First-principles data

Calculations on Pb₃Ag₂Zn₂P₄ [P3̄m1] with HSE06 hybrid DFT (remark: doubtful: it includes the strain energy of another functional's geometry) yield an energy of formation of 0.01 eV per atom.
Calculations on LiBi [P6₃/mmc] with MS2 yield a mean Fermi velocity of 6.732 10⁵ m/s.
With r2SCAN meta-GGA, we obtain for Hf2Fe2In [P4/mbm] a density of states within about 0.2 eV of the Fermi level of 0.623 states/eV per atom, a spin polarisation near the Fermi level of -6.00 % and a largest spin moment on one atom of 2.226 μB.
Calculations on Na₂H₄AlO₄Cl [P4/nmm] with DFT (PBEsol) yield an energy of formation of -1.74 eV per atom.
With SevenNet-0 (machine-learned potential), we obtain for Mo₂CrN [P6₃/mmc] an energy of formation of -0.18 eV per atom.
With HSE06 hybrid DFT, we obtain for ZrCoSi [Pnma] (+2.4% biaxial strain in the (010) plane) a calculated band gap of 0.00 eV.
Calculations on Hf₂ZrTi₃Sn₃ [Amm2] with BEEF-vdW yield a volume of 20.8 Å³ per atom.
Calculations on ZrSnPtSe₆ [P3m1] ((0001) in-plane biaxial strain of +1%) with DFT-LDA yield a density of states within about 0.2 eV of the Fermi level of 0.182 states/eV per atom, an energy relative to the unstrained cell of 1.977 meV/atom and a mean in-plane stress, positive in tension of 1.431 GPa.
With DFT (PBEsol), we obtain for FeCo₃Pd [P1̄] (62% unlike-species pairs, P1̄ ordering) a density of 9.755 g/cm³, a mean distance to the nearest neighbour of 2.454 Å, a lattice constant a of 5.680 Å, a lattice constant b of 6.664 Å and a lattice constant c of 6.735 Å.
With HSE06 hybrid DFT, we obtain for Sc6SiTe4S [C2/m] an energy of formation of -1.36 eV per atom.
Calculations on CH7P7O4 [Pc] (+2% biaxial strain in the (100) plane, other dimensions held) with HSE06+D3 yield a calculated band gap of 1.92 eV.
Calculations on Zr₂Co₄MgZn [Amm2] with HSE06 hybrid DFT yield an energy of formation of 0.03 eV per atom.